Simulation summary

An O atom (bonded to 2 Ga and 1 Zn at 1.84 to 1.94 Å) in amorphous Ga-Zn oxide (Ga:Zn = 1:1) (defect-free, quenched sample 7) was studied in r²SCAN with semicore states (remark: such values missed their lab check; a learned potential made the glass), where its quadrupole coupling C_Q of ¹⁷O equals 4.09 MHz.
A C atom (bonded to 3 H and C) of intact adsorbed acetic acid on hydroxylated hexagonal La2O3(0001) with a surface OH concentration of 10.0 × 10¹⁴ cm⁻² (θ = 0.83 nm⁻²) was studied in PBEsol ΔSCF on r²SCAN+rVV10 geometries (remark: not checked against measurements; one of several forms of this termination; the surface is metastable, as it has a lower form; at best metastable, as a reacted form is lower; a bond of the surface opens; a little less sure, as it converged slowly), where its core-level C 1s binding-energy shift (relative to C bonded to 3 H and C in gaseous AcOH) equals -2.64 eV.
A Ga atom (bonded to 4 O and 1 H; to 4 O without the defect; 1.82 Å from the defect) at an O vacancy with one H 2.3 Å away (charge -1; as H on metal; the missing O was bonded to 2 Ga and 1 Zn; the metals nearest to the vacant site are Zn at 1.2 Å, Ga at 1.7 Å, Ga at 2.5 Å, Ga at 3.0 Å and Ga at 3.1 Å) in Ga-Zn-O in the amorphous phase (Ga:Zn at. ratio 2:1) was studied in DFT-r2SCAN (remark: not checked against measurements; a learned potential made the glass; metals trap two of the electrons; without the cell's charged background, about 0.2 eV higher per unit of positive charge; with the core hole its sign may differ), where its initial-state Ga 1s binding-energy shift (relative to its element's mean in the defect-free film) equals -0.18 eV and its initial-state Ga 1s binding-energy shift (relative to the same atom without the defect) equals -0.09 eV.
Within DFT-r2SCAN, B on Ga's site next to S on N's site in wurtzite GaN (P63mc) (charge +1, Cs symmetry, local vibrational mode: the 6th highest of 8, in a phonon gap) (remark: its lab check passed, but had no case like this) is found to have an isotope shift of the harmonic wavenumber (¹⁰B in place of ¹¹B at the defect's B) of 4.1 cm-1 and an isotope shift of the harmonic wavenumber (¹⁵N in place of ¹⁴N at an N 1.60 Å from the defect's B) of -4.8 cm-1.
An O atom (bonded to 3 Ga; 3.03 Å from the defect) at interstitial H (charge -1; as a hydroxyl; nearest metals Ga at 2.4 Å, Ga at 2.4 Å, Ga at 2.9 Å, Ga at 3.3 Å and Ga at 3.4 Å) in Ga2O3 with an amorphous structure was studied in DFT-r2SCAN (remark: such values missed their lab check; a learned potential made the glass; metals trap two of the electrons; includes a lasting rearrangement of the glass), where its quadrupole coupling C_Q of ¹⁷O equals 6.11 MHz and its field-gradient asymmetry η equals 0.48.
Within harmonic transition-state theory on RPBE//rev-vdW-DF2, the reaction SiH4* → SiH3* + H* on Si-terminated tetragonal WSi2(112) precovered with 18.5 W per nm² (1.24 nm² cell) (remark: an adsorbed state may be short-lived; it may split as it lands; the surface itself rearranges; the layer rearranges into a higher form than its reference, and a lower one may exist; the layer is metastable; only an estimate, as no saddle converged) is found to have a log10 of the forward rate constant in s⁻¹ (200 °C) of 7.9, a log10 of the forward rate constant in s⁻¹ (300 °C) of 8.8 and a log10 of the forward rate constant in s⁻¹ (400 °C) of 9.4.
Within LAK ΔSCF on r²SCAN geometries, a Zn atom (neighbours O at 1.96, 2.07 and 2.23 Å; H at 1.56 Å; nearest metal Zn at 2.79 Å; 1.56 Å from the defect) at interstitial H (charge -1; as H on metal; nearest metals Zn at 1.6 Å, Ga at 1.9 Å, Ga at 2.7 Å, Zn at 2.7 Å and Zn at 3.6 Å) in a-In–Ga–Zn–O with cation ratio In:Ga:Zn = 1:3:2 (remark: not checked against measurements; a learned potential made the glass; usually not the lowest form at this charge; without the cell's charged background, about 0.2 eV higher per unit of positive charge) is found to have a core-level Zn 2p binding-energy shift (relative to its element's mean in the defect-free film) of 0.17 eV.
the addition reaction MoO2Br2 + HBr → MoO(OH)Br3 in the gas phase was studied in r²SCAN-D4//ωB97X-D3(BJ) (remark: not checked against measurements), where its reaction enthalpy at 298 K equals -2.4 kJ/mol.